formula; symmetry; system; method; result
cubic Cu; Fm-3m; substitutional S-S pair on Cu sites, 108-site supercell, 3.12 Å apart, on lattice sites 2.53 Å apart, sharing no host neighbours; r²SCAN; "change in total relaxation volume on association of the two defects 0.9 Å^3; largest shift in position of any host atom 0.08 Å; net Bader charge of sulfur -0.75 e; d_min(S-Cu) 2.31 Å; displacement of S from the ideal lattice site 0.30 Å"
cubic Al; Fm-3m; substitutional-interstitial Mo-N pair (Mo on the Al site), 108-site supercell, 4.29 Å apart, sharing 1 host neighbour, N beside 4 Al; r²SCAN; "change in total relaxation volume on association of the two defects 0.4 Å^3; largest shift in position of any host atom 0.16 Å; net Bader charge of molybdenum -2.16 e; d_min(Mo-Al) 2.69 Å; displacement of Mo from the ideal lattice site 0.01 Å; net Bader charge of nitrogen -2.47 e"